Calculated properties

LDA gives SnCl$_3$ (space group C2/m, monoclinic) (at 8 GPa) (remark: doubtful: the cells may differ in a second way, such as a distortion that only some of them made, so their differences needn't come from the stated change) an atomic volume of 21.1 A^3/atom. PBEsol gives Ta$_2$Al$_3$Pb (space group Fmmm, orthorhombic) a θ$_D$ from elastic constants of 271.8 K. r²SCAN gives Al$_4$GaPAs$_4$ (space group R3m, rhombohedral) a S-wave velocity of the polycrystalline material of 3.525 km s⁻¹ and a θ$_D$ from elastic constants of 413.5 K. PET-MAD-S 1.6 (machine-learned potential) predicts that AgNa2BiBr6 (space group R3) has a lowest ω$_{opt}$(Γ) (< 0 if imaginary) of 41.45 1/cm. PBEsol predicts that RuCu3Al2 (space group Cmmm) (on the lattice of NiCu3Al2) has a lowest ω$_{opt}$(Γ) (< 0 if imaginary) of 155.4 1/cm. vdW-DF-C09 gives SrCaSb (space group I4/mmm, tetragonal) (at 6 GPa) a lowest ω$_{opt}$(Γ) (< 0 if imaginary) of 65.88 1/cm. HSE06 predicts that AuSn2 (space group R-3m) has a calculated electronic band gap of 0.00 eV. In experiments on AuSn2 (Pbca), the band gap is 0 eV (a metal, no gap). r²SCAN gives ordered Ta$_{0.5}$Nb$_{2.5}$Fe (space group I4/mmm, tetragonal) a magnetic moment of 0.20 μB per atom. LDA predicts that B$_2$AsSb (space group R3m, rhombohedral) has an atomic volume of 15.4 A^3/atom. SevenNet-0 (machine-learned potential) predicts that RbNaHgF6 (space group P312) has a ΔE$_f$ of -1.73 eV/atom. r2SCAN+SOC predicts that Ta$_2$ZnAl (space group Amm2, orthorhombic) (+1% biaxial strain in the (001) plane) has an atomic volume of 16.4 A^3/atom. AM05 gives CdHg2ZnTe4 (space group Pm) (remark: doubtful: it includes the strain energy of another functional's geometry) a ΔE$_f$ of -0.28 eV/atom.